Simulation summary

## first transition state encountered when liquid water cleaves the Ga-P bond of Ga(OH)₂(H₂O)-PH₂ (a cluster representing GaP), 6 further explicit waters, in pure water, hydrolysis; at this point: 2 H transfers
ωB97M-V/SMD//B3LYP-D4 results
Ga-P Wiberg bond order (bond to the leaving group): 0.75
intrinsic atomic orbital charge on the central Ga: 1.18 e
intrinsic atomic orbital charge on the leaving P: 0.02 e